crystal, symmetry, theory, remark, net magnetic moment [μB per atom]
Ba2Sb2Te5, Pbam, DFT-r2SCAN, -, 0.00
MnNb8O7, "P4/mmm, no. 123", DFT-r2SCAN, -, 0.00
Ca2Pd2O5, "P4_2/m, no. 84", DFT-r2SCAN, -, 0.22
Te2Se4, "C2/m, no. 12", r2SCAN+rVV10, -, 0.00
Ru2VO7, "P2_1/c, no. 14", r2SCAN+rVV10, -, 0.00
HfP2S6, "R3, no. 146", r2SCAN+rVV10, -, 0.00
Zr3PtB3, P2/m, DFT-r2SCAN, the magnetic order is undecided, 0.01
Ti2WO6, P2/m, r2SCAN+U, -, 0.00
K3Cu2Cl9, "C2/c, no. 15", DFT-r2SCAN, -, 0.00
iron(III) fluoride, "P2_1/m, no. 11", r2SCAN+U, -, 0.00
Be13C5N2, "I-4m2, no. 119", DFT-r2SCAN, -, 0.00
Ba3IrO6, "P6_3/mmc, no. 194", DFT-r2SCAN, the magnetic order is undecided, 0.00
CoMn2S3, P-4m2, r2SCAN+rVV10, -, 0.00
V9InSn2, "P4/mmm, no. 123", DFT-r2SCAN, -, 0.00
Sc2MoN, "P4/mmm, no. 123", DFT-r2SCAN, -, 0.00
BiMg3O5, "P6_3/mmc, no. 194", r2SCAN+rVV10, -, 0.00
Ru2O2(SO4), "P4_2/mbc, no. 135", r2SCAN+rVV10, -, 0.00
AlC, "R-3m, no. 166", r2SCAN+rVV10, -, 0.00
GdBiO3, "P6_3/mmc, no. 194", DFT-r2SCAN, -, 0.00
BaMgCo4P4, "P4/mmm, no. 123", r2SCAN+rVV10, the magnetic order is undecided, 0.00
WReB4, P-6m2, DFT-r2SCAN, -, 0.00
MnCuZnP2, "Pmc2_1, no. 26", r2SCAN+rVV10, -, 0.00
YV6W, "P2_1/m, no. 11", DFT-r2SCAN, -, 0.00
SnNbF6, "R-3, no. 148", r2SCAN+rVV10, -, 0.00
CuC5, "Cmmm, no. 65", r2SCAN+rVV10, -, 0.00
CaC2As2, "Pm, no. 6", DFT-r2SCAN, -, 0.00
CuPt2ScO6, "Cm, no. 8", DFT-r2SCAN, -, 0.00
Cd3ZnO4, "R-3m, no. 166", DFT-r2SCAN, -, 0.00
HgZnAs4, "Pc, no. 7", r2SCAN+rVV10, -, 0.00
gallium molybdate, "I-42d, no. 122", r2SCAN+U, -, 0.00
Cu5InO4, "P2/c, no. 13", r2SCAN+rVV10, -, 0.00
BaRuI6, "Pmma, no. 51", DFT-r2SCAN, the magnetic order is undecided, 0.06